We ran MS2 on LaNiSn (P4/nmm) and found that its mean density of states in a window of roughly ±0.2 eV centred on E_F is 0.601 states/eV per atom.
When Ta2TiIr (Fm-3m) is calculated with DFT-r2SCAN, the mean density of states in a window of roughly ±0.2 eV centred on E_F is 0.649 states/eV per atom and the mean Fermi speed is 4.131 10⁵ m/s.
When kotulskite (PdTe) is calculated with PBEsol+SOC, the mean density of states in a window of roughly ±0.2 eV centred on E_F is 0.523 states/eV per atom.
We ran DFT-r2SCAN on C₂HfNbTa (Imm2) (+2% biaxial strain in the (001) plane, other dimensions held) and found that its mean density of states in a window of roughly ±0.2 eV centred on E_F is 0.310 states/eV per atom, its energy difference ΔE with respect to the unstrained lattice is 19.96 meV/atom and its average in-plane normal stress (+ tensile, − compressive) is 11.00 GPa.
We ran WC on Sc₃Te (Cmcm) and found that its mean density of states in a window of roughly ±0.2 eV centred on E_F is 1.228 states/eV per atom.
We ran DFT-PBEsol on Mg6ZnSn (Amm2) (remark: doubtful: it relaxed to a cell whose proportions differ from the given one's by over 8%) and found that its mean density of states in a window of roughly ±0.2 eV centred on E_F is 0.447 states/eV per atom.
When AgZnZr₂ (Pmm2) is calculated with DFT-PBEsol, the mean density of states in a window of roughly ±0.2 eV centred on E_F is 0.843 states/eV per atom, the mean Fermi speed is 3.310 10⁵ m/s, the direction-averaged ω_p is 4.366 eV and the ρ × λ (directional average) is 11.56 10⁻¹⁶ Ω m².
We ran MS0 on Mo₃Ta (Fm3̄m) and found that its mean density of states in a window of roughly ±0.2 eV centred on E_F is 0.494 states/eV per atom and its mean Fermi speed is 7.088 10⁵ m/s.
We ran HSE06+D3(BJ) on Pt₂SSe₅Zr (P3m1) (+2.25% uniaxial strain along [0001]) and found that its mean density of states in a window of roughly ±0.2 eV centred on E_F is 0.089 states/eV per atom, its energy difference ΔE with respect to the unstrained lattice is 1.439 meV/atom and its uniaxial stress σ (positive in tension) is 0.994 GPa.
We ran DFT-HSE06 on Al₃Cu₂Mo (P4/mmm) (remark: doubtful) and found that its mean density of states in a window of roughly ±0.2 eV centred on E_F is 0.438 states/eV per atom.
When BaPdZn₂ (R3̄m) is calculated with SCAN, the mean density of states in a window of roughly ±0.2 eV centred on E_F is 0.532 states/eV per atom and the mean Fermi speed is 5.364 10⁵ m/s.
We ran optB86b-vdW on D019 Co₃Mo (P6₃/mmc) and found that its mean density of states in a window of roughly ±0.2 eV centred on E_F is 0.817 states/eV per atom, its electron spin polarization in an energy window around E_F is -3.15 % and its highest spin magnetic moment among all atomic sites is 0.375 Bohr magnetons.